DFT results

Within r²SCAN+rVV10, germanium monosulfide (R-3m, No. 166) is found to have a calculated energy band gap of 0.20 eV. As measured, GeS (Pnma) has a band gap of 1.65 eV.

K6SrBi intermetallic (P4/nmm, No. 129) was studied in DFT-r2SCAN, where its E_form equals -0.30 eV atom⁻¹.

Within r²SCAN+rVV10, CaSbS2F (Pca21, No. 29) (spin-restricted) is found to have a mean atomic volume of 20.9 Å^3/atom.

Within r²SCAN+rVV10, VMoTe2Cl6O3F7 (Pm) is found to have a mean atomic volume of 18.1 Å^3/atom.

vanadium dioxyfluoride (Pbam, No. 55) was studied in r²SCAN+U, where its ε(0) equals 29.5.

Ac3RhO7 (actinium rhodium oxide) (Cmcm, No. 63) was studied in DFT-r2SCAN (remark: the magnetic order is undecided), where its max. atomic moment equals 0.88 μ_B, its saturation magnetization equals 0.14 T and its min(E_non-FM) − E_FM equals 1 meV per magnetic atom.

Mg2HgTe3 (magnesium mercury telluride) (P61, No. 169) was studied in DFT-HSE06, where its calculated energy band gap equals 2.03 eV.

Within DFT-r2SCAN, ReP3 (rhenium phosphide) (Pnma, No. 62) is found to have a mass per unit volume of 7.47 g/cm^3, an energy above the lowest-energy combination of other phases of 13 meV per atom and a cohesive energy of 4.80 eV atom⁻¹. In the lab, ReP3 (phase not stated) shows a density of 7.3 g/cm³ (pycnometer).